Calculated properties

Formula, Case, Theory, Remark, ΔS of reaction at 1 bar and 298 K [J/(mol K)], Zero-point energy correction to the reaction enthalpy [kJ/mol]
the gas-phase ligand exchange Rh(cod)Cp + AlCl3 → Rh(cod)Cl + AlCpCl2, "cod: 1,5-cyclooctadiene", ωB97X-D3(BJ), -, 32.1, 0.0
the gas-phase ligand exchange NbF5 + Si2H6 → NbHF4 + SiH3SiH2F, -, ωB97X-D3(BJ), -, 26.2, 1.9
homogeneous gas reaction in which Co(CH2CHCH2)(CO)3 and SiH2Cl2 swap ligands to yield CoH(CO)3 and SiHCl2CH2CHCH2, -, ωB97X-D3(BJ), -, 35.5, -6.9
homogeneous gas reaction in which ZrF4 and Al(CH3)2Cl swap ligands to yield ZrClF3 and Al(CH3)2F, -, ωB97X-D3(BJ), -, 14.1, 0.1
gas-phase reaction RuO4 + Si(OH)3(Si(OH)3) → RuO2(OSi(OH)3)2, "second reactant: a molecular model of an oxygen vacancy, which is an Si-Si bond; surface modeled: silica", ωB97X-D3(BJ), -, -168.8, 9.1
gas-phase reaction Si(CH3)2(N(CH3)2)2 + Si(NH2)4 → Si(CH3)2(NH2)(N(CH3)2) + Si(NH2)3(N(CH3)2), second reactant: a molecular model of an amino group; surface modeled: silicon nitride, ωB97X-D3(BJ), -, 21.4, -0.7
gas-phase reaction Ru(EtCp)(dmpd) + Si(OH)(NH2)3 → Ru(OSi(NH2)3)(dmpd) + EtCpH, "second reactant: a molecular model of a silanol on nitride; surface modeled: silicon nitride; EtCpH: 1-ethylcyclopentadiene, dmpd: 2,4-dimethylpentadienyl", ωB97X-D3(BJ), "the new group bends back onto the metal, which a surface may not allow", 10.4, -0.8
gas-phase abstraction Ru(C6H6)(chd) + OH → Ru(cyclo[CH2CHCHCHCHCH])(C6H6) + H2O, "chd: 1,3-cyclohexadiene", ωB97X-D3(BJ), -, 11.7, -2.8
homogeneous gas reaction in which ScCl3 and AlH(CH3)2 swap ligands to yield ScHCl2 and Al(CH3)2Cl, -, ωB97X-D3(BJ), -, 11.2, -2.1
"WOCl4 + SiH3N(CH3)2 → WO(N(CH3)2)Cl3 + SiH3Cl (ligand exchange, gas phase)", -, ωB97X-D3(BJ), -, -2.0, -0.1
gas-phase reaction RuF5 + N2H4 → Ru(NH2NH)F4 + HF, -, ωB97X-D3(BJ), spin-contaminated, -16.3, -10.5
homogeneous gas reaction in which RhCl(CO)2 and SiH2Cl2 swap ligands to yield RhH(CO)2 and SiHCl3, -, ωB97X-D3(BJ), -, 3.5, -3.9
gas-phase oxygen transfer Ir(C2H4)Cp + N2O → IrO(C2H4)Cp + N2, -, ωB97X-D3(BJ), -, -3.5, -3.0
homogeneous gas reaction VCl4 + SiH2 → V(SiH2Cl)Cl3 (bond insertion), -, ωB97X-D3(BJ), -, -139.4, 15.2
gas-phase reaction Hf(CH3O)(MeCp)2(CH3) + C6H5OH → Hf(OC6H5)(MeCp)2(CH3) + CH3OH, "second reactant: a molecular model of a phenolic hydroxyl; surface modeled: an oxidised carbon mask, or a resist", ωB97X-D3(BJ), -, -24.1, -0.6
the gas-phase reaction MoCl5 + cyclo[OSiH2OSiH2] → Mo(OSiH2OSiH2Cl)Cl4, second reactant: a molecular model of a siloxane ring of two Si; surface modeled: silica, ωB97X-D3(BJ), -, -148.7, 3.9